Calculated properties

* CsRbKAuPb3Sn (P21/m), (210) surface: r2SCAN+rVV10 E_surf 0.31 J/m^2
* RbPO3(0 2 1) slab (Cmcm, no. 63): DFT-r2SCAN (remark: perhaps lowered by a distortion) E_surf 0.37 J/m^2